DFT results

formula & space group & system & method & remark & result \\
\hline
wurtzite AlN & - & complex formed by calcium at the aluminum position and an aluminum-site vacancy, spin state with total moment 2 μB for defect charge -2 and 1 μB for defect charge -3, metastable form of the defect at charge -2 & DD-r2SCAN & the pair isn't bound at some charges; such values missed their lab check & Franck–Condon shift d_FC in charge state -2, from the geometry of charge state -3 0.76 eV; Huang–Rhys factor for lattice relaxation after the charge-state change -3 → -2, evaluated in charge state -2 12; effective phonon energy at charge -2, -2/-3 configuration coordinate 55 meV; Franck–Condon shift d_FC in charge state -3, from the geometry of charge state -2 0.85 eV; Huang–Rhys factor for lattice relaxation after the charge-state change -2 → -3, evaluated in charge state -3 13; effective phonon energy at charge -3, -2/-3 configuration coordinate 59 meV \\
BN & F4̄3m & copper at the boron position, charge +1, spin 3/2, about Td symmetry, nucleus: B with 4 N at 1.54 to 1.57 Å, 2.61 Å from the atom with the most spin, mean of 12 alike & HSE06 & the sign means little, as η is near 1 & C_Q(¹¹B) -0.27 MHz; EFG asymmetry (V_xx − V_yy)/V_zz 0.97 \\
monoclinic HfO2 & P21/c & S on O's site next to interstitial Cu, charge +2, spin 1/2, on the O site with 3 Hf at a mean 2.08 Å, about C1 symmetry, nucleus: O with 3 Hf at 2.08 to 2.10 Å, 4.67 Å from the atom with the most spin & HSE06 & - & spin-up minus spin-down p occupation in the atom's PAW sphere 0.010 electrons \\
hexagonal La₂O₃ & - & complex formed by aluminum at the lanthanum position and germanium at the lanthanum position, charge 0, spin 1/2, about C1 symmetry, nucleus: Al with 4 O at 1.77 to 1.86 Å, part of the defect, 3.21 Å from the atom with the most spin & DD-PBE0 on HSE06 geometries & this charge is never the stable one; the isotropic part lacks core polarization & ²⁷Al isotropic hyperfine coupling constant 8.13 MHz; ²⁷Al anisotropic hyperfine constant b (A∥ = a + 2b) 1.52 MHz \\
β-Ga2O3 & C2/m & Be on Ga's site next to Cl on O's site, charge 0, on the Ga site with 4 O at 1.84 to 1.87 Å and the O site with 3 Ga at 1.84 to 1.94 Å, atom: Be with 3 O at 1.59 to 1.63 Å and 1 Cl at 2.21 Å, part of the defect & r2SCAN ΔSCF & such values missed their lab check, which had only other elements; functionals differ on Be's initial-state shifts & Be 1s BE shift due to initial-state effects, relative to the Be-on-Ga defect at q = -1 0.54 eV; final-state screening term in ΔE_B(Be 1s) relative to Be_Ga(q = -1) 0.02 eV \\
glassy Al₃O₃N & - & reaction Al-N + HCl → Al-Cl + H-N of one molecule with one Al-N bond, at one 1.97 Å bond picked for a low transition state and for a low product, with the attacked Al bonded to 2 O and 2 N, and the leaving N to 4 Al at angles of 106°, 113° and 117° to the bond & r2SCAN+rVV10 & this method missed its lab check on reaction energies; a learned potential made the glass; other bonds change too; the search is unsure in glasses with a metal; the molecule falls apart with no barrier; includes a lasting rearrangement of the glass & ΔG_rxn (25 °C, each gas at 1 bar) 0.50 eV; ΔG_rxn (400 °C, each gas at 1 bar) 1.10 eV; ΔG_rxn (900 °C, each gas at 1 bar) 1.88 eV \\
O vacancy with added H near the Al₂O₃/As-terminated In₀.₅Ga₀.₅As(001) interface & - & a-Al₂O₃, 1.0 Å from interface 1 = upper As-terminated In₀.₅Ga₀.₅As(001) surface in contact with Al₂O₃ & r2SCAN & one site in one model; includes a wider rearrangement of the stack; not checked against measurements & hydrogen binding energy relative to the interstitial 5.0 Å inside amorphous Al₂O₃, with the Fermi level at the In₀.₅Ga₀.₅As valence band maximum (positive if bound) -0.42 eV; H passivation (binding) energy vs. interstitial H at 5.0 Å depth in amorphous Al₂O₃, E_F − E_V = E_g/2 in In₀.₅Ga₀.₅As, positive if bound -0.61 eV; H binding energy (positive if bound) relative to interstitial H 5.0 Å into amorphous Al₂O₃, Fermi level at the CBM of In₀.₅Ga₀.₅As -0.81 eV \\
4H-SiC & - & complex formed by fluorine at the carbon position and vanadium at the silicon position, 4H polytype, charge +3, spin 1/2, on the quasi-cubic site of C and the quasi-cubic site of Si, about C1 symmetry, nucleus: V with 4 C at 1.89 to 2.18 Å and 3 Si at 2.56 to 2.62 Å, part of the defect and with the most spin & PBEsol on HSE06 geometries & - & net unpaired spin inside the atomic Voronoi polyhedron 0.823 electrons \\